Simulation summary

At the r2SCAN meta-GGA level, a neutral Ta-on-Nb antisite (Ta(Nb)) in Ta2NbSb (P42/mmc, tetragonal) (calculated in a cell of 32 atoms) shows a mean outward shift of the defect site's first shell of neighbours of -0.003 Å and a largest shift of a host atom of 0.008 Å.